Computed values

When a Zn atom (bonded to 3 O; to 4 O without the defect; 3.80 Å from the defect) at an O vacancy holding two H (charge 0; as two H on metals; the missing O was bonded to 1 In, 1 Ga and 1 Zn; nearest metals Ga at 1.9 Å, Zn at 2.3 Å, In at 2.5 Å, Ga at 2.8 Å and Ga at 3.1 Å) in am-InGaZnO4 is calculated with LAK on r²SCAN geometries (remark: such values missed their lab check; a learned potential made the glass; includes a lasting rearrangement of the glass), the ⁶⁷Zn NQCC (C_Q) is 56.4 MHz.